Calculated properties

Ba₂GeO₄ (dibarium germanate) (space group P2₁/c, #14) / r²SCAN / average distance from the Ba site to its first coordination shell 2.817 Å